{"compound": "SnHfSiGeO₇", "space_group": "P1", "method": "optPBE-vdW", "remark": "doubtful", "hole mass (harmonic mean over directions) [m_e]": 1.959}
{"compound": "Li₂CdI₄", "space_group": "I4̄2m", "method": "r2SCAN", "hole mass (harmonic mean over directions) [m_e]": 0.977}
{"compound": "BeMgCd₂Te₃Se", "space_group": "Cm", "method": "PBEsol", "hole mass (harmonic mean over directions) [m_e]": 0.308, "shear modulus (Hill average) [GPa]": 17.68, "Young's modulus (Hill average) [GPa]": 47.04, "highest zone-centre vibration of the computed cell [cm⁻¹]": 418.1, "energy of mixing from BeMgCd2Te4 and BeMgCd2Se4 in the P-42m structure [meV/atom]": 11.93, "Poisson's ratio (Hill average)": 0.330}
{"compound": "Sn2AsPS6", "space_group": "R3", "method": "r²SCAN+rVV10", "hole mass (harmonic mean over directions) [m_e]": 0.750, "highest zone-centre vibration of the computed cell [cm⁻¹]": 556.1}
{"compound": "Na₂InGaTe₄", "space_group": "I4̄2m", "method": "WC", "hole mass (harmonic mean over directions) [m_e]": 0.894}
{"compound": "InGaI₆", "space_group": "C2", "method": "r²SCAN+D3(BJ)", "hole mass (harmonic mean over directions) [m_e]": 1.085}
{"compound": "Cs₂PbSe₂O₈", "space_group": "R3̄m", "method": "rVV10", "hole mass (harmonic mean over directions) [m_e]": 2.777}
{"compound": "Ga₂CO", "space_group": "P4̄m2", "method": "TASK", "hole mass (harmonic mean over directions) [m_e]": 0.506}
{"compound": "CsTlTiF6", "space_group": "P312", "method": "PBEsol", "remark": "doubtful", "hole mass (harmonic mean over directions) [m_e]": 4.957}
{"compound": "BeCdZn₂Te₄", "space_group": "Cm", "method": "GLLB-SC", "hole mass (harmonic mean over directions) [m_e]": 0.268}
{"compound": "Zn4S2SeTe", "space_group": "I-4", "method": "LDA", "hole mass (harmonic mean over directions) [m_e]": 0.299, "shear modulus (Hill average) [GPa]": 32.57, "Young's modulus (Hill average) [GPa]": 85.10, "elastic constant C11 [GPa]": 100.5, "elastic constant C12 [GPa]": 59.08}
{"compound": "CaMg2Al2N4", "space_group": "Cm", "method": "PBEsol", "hole mass (harmonic mean over directions) [m_e]": 1.117, "shear modulus (Hill average) [GPa]": 78.10, "Young's modulus (Hill average) [GPa]": 196.1, "Poisson's ratio (Hill average)": 0.255, "longitudinal speed of sound in a polycrystal [km/s]": 8.804}
{"compound": "Be₄IrAl", "space_group": "F4̄3m", "method": "PBEsol", "hole mass (harmonic mean over directions) [m_e]": 0.290, "shear modulus (Hill average) [GPa]": 175.5, "Young's modulus (Hill average) [GPa]": 402.7, "elastic constant C11 [GPa]": 436.8, "elastic constant C12 [GPa]": 67.25}
{"compound": "CaTaNbO₆", "space_group": "Cm", "method": "rMGGAC", "remark": "doubtful", "hole mass (harmonic mean over directions) [m_e]": 1.467}
{"compound": "Rb₂CaMgAs₂", "space_group": "P4̄m2", "method": "HSE06", "remark": "doubtful", "hole mass (harmonic mean over directions) [m_e]": 1.564}
{"compound": "Mg₅STe₄", "space_group": "R3m", "method": "PBEsol+U", "hole mass (harmonic mean over directions) [m_e]": 0.461}